## tetragonal NiTiMg (P4/nmm)
EAM (force field) results
lowest optical phonon at the zone centre (negative if imaginary): 104.2 cm⁻¹